strontium nickel antimonide SrNi₂Sb₂ (P4/nmm, no. 129)
functional: r²SCAN
lattice constant a: 4.498 Å
c-axis length: 10.21 Å

MgZn₃S₂TeSe (Pm, no. 6)
functional: PBEsol
remark: doubtful
average electronic part of the relative permittivity: 6.547
long-wavelength index of refraction (isotropic average): 2.559

Au₆Ag₅Cu intermetallic (Immm, no. 71)
functional: r²SCAN
lattice constant a: 4.069 Å
cell length b: 8.146 Å
c-axis length: 12.26 Å
volumetric mass density: 14.59 g cm⁻³
average nearest-neighbour interatomic distance: 2.829 Å
shortest interatomic contact: 2.804 Å

In₃AlAsSb₃ (Pmm2, no. 25), Ge_Al defect, sublattice concentration 1/4
functional: AM05
remark: doubtful: it includes the strain energy of another functional's geometry
substitutional energy: 0.8 eV

Lu₂Au₂In intermetallic (P4/mbm, no. 127), (100) slab, 3.9 Å thick film
functional: rMS-RPBEl
theoretical band gap Eg: 0.0 eV

WSTe (F4̄3m, no. 216)
functional: PET-OMAD-S (machine-learned potential)
average volume per atom: 22 Å^3/atom

AgInTeS (I2₁2₁2₁, no. 24)
functional: PBEsol
ΔHf: -0.3 eV per atom

BaPtZn intermetallic (P6₃/mmc, no. 194), (112̄0) slab, 8.8 Å thick film
functional: PBEsol
density of states N(E) averaged over approximately EF ± 0.2 eV: 0.417 states/eV per atom

(010) La₅PAs₄ surface (Immm, no. 71), 12.2 Å thick film
functional: vdW-DF3-opt1
theoretical band gap Eg: 0.0 eV

Hf₃Zr₂Se₇Te₃ (P3m1, no. 156), I_Se defect (site 6 of 7), sublattice concentration 1/21
functional: MS-B86bl
density of states N(E) averaged over approximately EF ± 0.4 eV: 0.244 states/eV per atom

MgFeRh₄Al₂ intermetallic (P4/mmm, no. 123)
functional: r2SCAN+rVV10
density of states N(E) averaged over approximately EF ± 0.4 eV: 0.208 states/eV per atom
spin polarization near EF: 5.68 %
maximum local spin moment: 3.430 Bohr magnetons

Ba2LuSbO6 (Fm-3m), neutral Sb vacancy, 40-atom cell, from the pure elements
functional: SCAN+rVV10
remark: doubtful: it includes the strain energy of another functional's geometry
E_f: 13.8 eV